First-principles data

When As2SbSr [C2/m] is calculated with HSE06 hybrid DFT (remark: doubtful: it includes the strain energy of another functional's geometry), the ΔH_mix relative to SrSb3 (C2/m) and SrAs3 (C2/m) is 15.48 meV per atom.